Computed values

Formula	Space group	Theory	Remark	Magnetic moment [μ_B/atom]
F4K2MnO	P4/mmm	r2SCAN+U	-	0.0
CrF5OV	P2_1	DFT (PBE)	-	0.0
Cd2Li	Immm	r2SCAN meta-GGA	-	0.0
KBa2GdS4	I-42m	r2SCAN meta-GGA	-	0.9
BaLiNdTe3	Cmcm	DFT (PBE)	4f moments left out	0.0
Mg3NiO4	Pm-3m	r2SCAN meta-GGA	-	0.0
Br5HgRb3	I4/mcm	r2SCAN+rVV10	-	0.0
Ge3PdTm2	P6/mmm	r2SCAN meta-GGA	4f moments left out	0.0
Al(OH)3 (aluminum hydroxide)	Cc	r2SCAN+D4	-	0.0
PtGeF6	R-3	r2SCAN meta-GGA	-	0.0
BeO3Si	Ibam	r2SCAN meta-GGA	-	0.0
ordered Na0.5Li0.5Au2	F-43m	r2SCAN meta-GGA	-	0.0